We ran r2SCAN on In5As2Sb3 [R3m] (-0.75% biaxial strain in the (11-20) plane) and found that its a-axis lattice constant is 4.496 Å, its unit-cell edge length c is 54.83 Å, its theoretical density is 5.617 g/cc, its mean nearest-neighbor separation is 2.720 Å, its shortest In–X distance (X in the first shell) is 2.635 Å and its maximum distance from In to its first-shell neighbors is 2.828 Å.
We ran PET-OMAD-S (machine-learned potential) on K₅AuI₃Br [Cm] and found that its B0 is 12 GPa.
When KRbAsOF₅ [Imm2] is calculated with PBEsol, the B0 is 18 GPa.
When Ti₃Mn₂Fe [P4/mmm] (+1.5% biaxial strain parallel to (001)) is calculated with PBEsol, the lattice strain Δd/d0 of the (001) planes is -0.921 %.